Measurements on unstrained InS (β, orthorhombic, Pnnm) find a band gap of 2.07 eV (indirect). According to DFT-r2SCAN, indium monosulfide (InS) in Pnnm, #58 (biaxially strained by -1.6% in the (001) plane) has a theoretical Eg of 1.84 eV.
According to PBEsol+SOC, TaCo3 in I4/mmm has a theoretical Eg of 0.00 eV.
Experimentally, unstrained SiO2 (amorphous) has a band gap of 9.3 eV (photoconductivity). According to evGW0@r2SCAN, silica (SiO₂) in C2, #5 (-2.4% biaxial strain parallel to (010), zero out-of-plane strain) has a theoretical Eg of 9.31 eV.
At the rSCAN level, potassium lithium iridium bromide (K₂LiIrBr₆) in P3̄m1, #164 shows a theoretical Eg of 1.97 eV.
According to DFT (LDA), gold rhodium sulfide (AuRhS₂) in R3̄m, #166 has a theoretical Eg of 0.55 eV.
At the DFT-r2SCAN level, titanium vanadium antimonide (TiV₅Sb₂) in P4̄m2, #115 shows a theoretical Eg of 0.00 eV.
At the DFT-HSE06 level, cesium sodium selenide (CsNaSe) in P4/nmm, #129 shows a theoretical Eg of 3.02 eV.
According to DD-RSH-CAM, MgAgVO4 in I-4 has a theoretical Eg of 5.52 eV.
At the AM05 level, intermetallic SrAg₅Cd in I4̄m2, #119 (constrained to the SrAg₅In lattice) shows a theoretical Eg of 0.00 eV.
When KTaO3 (Pm-3m) is measured, the band gap is 3.4 eV. At the DFT-HSE06 level, potassium tantalate (KTaO₃) in R3̄, #148 shows a theoretical Eg of 6.21 eV.
At the DFT-PBEsol level, Ba2Ca2As2O in I4/mmm shows a theoretical Eg of 0.37 eV.
According to r2SCAN+SOC, intermetallic BaCa₃Sn₂Bi₂ in Fmmm, #69 has a theoretical Eg of 0.00 eV.
According to GW (G0W0@r2SCAN), Ag₄Zn₂Si₂Se₃S₅ in P1, #1 (under uniaxial strain of +4.5% in the [100] direction, other dimensions fixed) has a theoretical Eg of 2.33 eV.
At the PBE0 level, PtSe₆Br₂ in P1̄, #2 shows a theoretical Eg of 2.56 eV.
According to DFT-HSE06, In₅B₂NSb₆ in R3m, #160 has a theoretical Eg of 0.00 eV.
According to DFT (LDA), Zr2AuAg in Cmmm (on the lattice of Zr2AuZn) has a theoretical Eg of 0.00 eV.
At the DFT-HSE06 level, silver metaphosphate (AgPO₃) in C2/m, #12 (constrained to the AgAsO₃ lattice) shows a theoretical Eg of 2.24 eV.
In the lab, MgTiO3 (geikielite, R-3) shows a band gap of 3.7 eV. At the DD-r2SCANH level, LiNbO3-type magnesium titanate in R3c, #161 shows a theoretical Eg of 5.84 eV.
According to rVV10, TiSSe in P6₃mc, #186 (constrained to the SnSSe lattice) has a theoretical Eg of 0.17 eV.
At the DFT-HSE06 level, BaAuSiGe₂ in I4mm, #107 shows a theoretical Eg of 0.00 eV.
In experiments on unstrained ZrO2 (tetragonal, P42/nmc), the band gap is 5.8 eV. At the DFT-HSE06 level, ZrO2 in P42/nmc (+3% shear strain between [100] and [001]) shows a theoretical Eg of 5.69 eV.
According to HSE12s, V₃ZrS₅Te₃ in P3m1, #156 (constrained to the Hf₃ZrS₅Te₃ lattice) has a theoretical Eg of 0.00 eV.
According to GW (G0W0@r2SCAN), strontium palladium telluride (SrPdTe) in F4̄3m, #216 has a theoretical Eg of 0.67 eV.
In experiments on PtS2 (P-3m1), the band gap is 0.95 eV. According to r2SCAN+rVV10, PtS2 in P63mc has a theoretical Eg of 1.04 eV.